Computed values

When cubic K2YO6I (Fm-3m, cubic) (under biaxial strain of +1% in the (001) plane) is calculated with rVV10, the computed smallest direct gap is 1.769 eV.

When monoclinic K2AuLiS2 (C2/m, monoclinic) is calculated with HSE, the computed band gap is 2.96 eV.

When LaTi2Al4 (I4/mmm) is calculated with OFR2, the density of states within about 0.2 eV of the Fermi level is 1.082 states/eV per atom.

We ran r²SCAN on CrSi2-type tantalum digermanide and found that its lowest optical phonon at the zone centre (negative if imaginary) is 73.07 cm⁻¹.